Compound; Symmetry; Case; Functional; Result
Y4Au2InGa; R-3m, no. 166; -; PBEsol; near-Fermi-level density of states (DOS, window half-width ≈ 0.2 eV) 0.809 states/eV per atom
Ca2Ir4ZnPb3; P-4m2, no. 115; -; HSE06; near-Fermi-level density of states (DOS, window half-width ≈ 0.2 eV) 0.384 states/eV per atom
Pt3Al5; Cmmm; on the lattice of Pt3Cu5; r2SCAN; near-Fermi-level density of states (DOS, window half-width ≈ 0.2 eV) 0.210 states/eV per atom
Ge6SiC; P3m1; -3.6% biaxial strain in the (0001) plane, other dimensions held; GFN1-xTB (tight binding); "near-Fermi-level density of states (DOS, window half-width ≈ 0.2 eV) 0.129 states/eV per atom; E_strain 35.66 meV/atom; avg. in-plane stress (+ = tension) -8.045 GPa"
Nb6AlAu; Pm-3, no. 200; -; mBEEF; near-Fermi-level density of states (DOS, window half-width ≈ 0.2 eV) 1.565 states/eV per atom
La4Ir3Ge; Pmm2, no. 25; under 3 GPa pressure; SCAN+rVV10; near-Fermi-level density of states (DOS, window half-width ≈ 0.2 eV) 0.568 states/eV per atom
Fe2PdNi6; C2/m, no. 12; -; PBEsol; "near-Fermi-level density of states (DOS, window half-width ≈ 0.2 eV) 1.033 states/eV per atom; spin polarization near the Fermi level -67.02 %; maximum local spin moment 2.835 Bohr magnetons"
Mg4AuCu2Ga; R-3m; -; r2SCAN; near-Fermi-level density of states (DOS, window half-width ≈ 0.2 eV) 0.259 states/eV per atom